First-principles data

Task: estimate the r²SCAN result for melt-quenched amorphous SiAlYOxNy (Si:Al:Y = 64:31:5, O:N = 42:58) (remark: a learned potential made the glass).
Answer: static dielectric constant 9.07

Task: estimate the r²SCAN result for melt-quenched amorphous Zr0.59Ta0.34Al0.07O2.135 (remark: a learned potential made the glass).
Answer: static dielectric constant 19.2

Q: What does r²SCAN give for melt-quenched amorphous Al0.75Sc0.15Hf0.1O1.55 (remark: a learned potential made the glass)?
A: The static dielectric constant is 10.7.

Task: estimate the r²SCAN result for melt-quenched amorphous Hf0.43Y0.37La0.15Al0.05O1.715 (remark: a learned potential made the glass).
Answer: static dielectric constant 20.0